First-principles data

When interstitial Mo in monoclinic HfO2 (space group P21/c) (net spin 2 μB at charge +2 and 1 μB at charge +1, in a metastable form at charge +1) is calculated with HSE06 hybrid DFT (remark: the host also self-traps holes; such energies were too low in their lab check), the vertical emission energy if radiative (hole capture at charge +1) is 2.66 eV and the vertical photoionization energy (hole release from charge +2) is 4.44 eV.